First-principles data

GGA-PBEsol predicts that SrCaIr2Fe2Ge4 [#21] (remark: doubtful: it relaxed to a cell whose proportions differ from the given one's by over 8%) has a CaIrFeGe2–SrIrFeGe2 mixing energy (I-4m2 endmembers as reference) of 4.399 meV per atom, a Poisson's ratio from the Hill-averaged bulk and shear moduli of 0.276, a vL (polycrystal) of 4.592 km s⁻¹, an aggregate shear-wave velocity VS of 2.554 km s⁻¹ and a Debye temperature from elastic constants of 326.7 K.